Calculated properties

Task: estimate the r2SCAN result for V$_4$Mn$_3$Ga (Pmmm).
Answer: Im ε$_{inter}$ at ħω = 0.5 eV 61, Im ε$_{inter}$ at ħω = 0.75 eV 38, Im ε$_{inter}$ at ħω = 1 eV 28, Im ε$_{inter}$ at ħω = 1.25 eV 22, Im ε$_{inter}$ at ħω = 1.5 eV 18 and Im ε$_{inter}$ at ħω = 2 eV 18

Task: estimate the r2SCAN+rVV10 result for P$_2$N$_7$H$_{12}$Br (P$\bar{1}$).
Answer: first-order pressure coefficient of the electronic gap 127 meV/GPa, calculated ∂E$_g$/∂(ln V) -1.88 eV, calculated V(∂E$_g$^dir/∂V) -1.88 eV and bulk modulus −V(∂P/∂V) 14.8 GPa

Q: What does r2SCAN+rVV10 give for MnCr$_2$Te$_4$ (Fd$\bar{3}$m)?
A: The number of electrons in occupied 3d states per Mn atom is 5.4, the barycentre of the filled part of the Mn 3d band referenced to the Fermi energy is -4.09 eV, the number of electrons in occupied 3d states per Cr atom is 4.8, the barycentre of the filled part of the Cr 3d band referenced to the Fermi energy is -2.72 eV, the number of electrons in occupied 5s states per Te atom is 1.8 and the barycentre of the filled part of the Te 5s band referenced to the Fermi energy is -11.67 eV.

Q: What does r2SCAN give for Ca$_8$IrGa$_2$ (C2/m)?
A: The reflectivity (450 nm) is 53 %, the reflectivity (550 nm) is 53 %, the reflectivity (633 nm) is 56 % and the reflectivity (650 nm) is 56 %.